Computed values

Within DFT-r2SCAN, chlorine trapped by the aluminum vacancy in tetragonal Al2Cu [I4/mcm, tetragonal] (Cl next to 4 Al and 2 Cu) is found to have a lowest of the three local vibrational mode energies of Cl (host atoms fixed) of 23 meV, a Cl LVM energy (middle of 3 modes, fixed host) of 24 meV and an energy of the highest of the three local vibrational modes of Cl in a frozen host lattice of 27 meV.